Computed values

Calculations on a Ga atom (bonded to 6 O; 2.57 Å from the defect) at interstitial H (charge +1; as a hydroxyl; nearest metals Zn at 2.4 Å, Zn at 2.5 Å, Ga at 2.6 Å, Zn at 2.7 Å and In at 2.7 Å) in In-Ga-Zn oxide (amorphous, 1:3:2 metal atomic ratio) with r²SCAN (remark: not checked against measurements; a learned potential made the glass; without the cell's charged background, about 0.2 eV higher per unit of positive charge; with the core hole its sign may differ) yield an initial-state Ga 1s binding-energy shift (relative to its element's mean in the defect-free film) of -0.27 eV and an initial-state Ga 1s binding-energy shift (relative to the same atom without the defect) of 0.17 eV. Calculations on (0001)-oriented wurtzite-type Al<sub>0.67</sub>Sc<sub>0.33</sub>N between Zr(0001) electrodes at zero bias (thickness: 8 cation planes, alloy ordering: zigzag chains of the minority cation, electrodes: hcp Zr strained to the film, domain state: single) with r2SCAN+rVV10 (remark: this method missed its lab check; an interface reacted; includes any change in the interface's bonding) yield a change in the electron barrier on polarization switching (pointing away from the electrode minus toward it) of -0.03 eV, a change in the electron barrier on polarization switching (pointing away from the electrode minus toward it, scaled to a thick film) of -0.03 eV and an effective screening length of -0.001 Å.